r²SCAN+rVV10 predicts that GaMn$_2$Nb (space group #225) has a magnetic moment per atom of 1.4 μ_B/atom.